At the HSE level, RbIrS₂ in R3̄m, #166 shows a calculated energy band gap of 2.28 eV. At the BLYP level, Pd₂Au in Immm, #71 shows a calculated energy band gap of 0.00 eV. According to HSE, Sr2SbBr in R-3m has a calculated energy band gap of 1.60 eV. At the HSE level, FrCsPb₂F₆ in Fm3̄m, #225 shows a calculated energy band gap of 3.85 eV.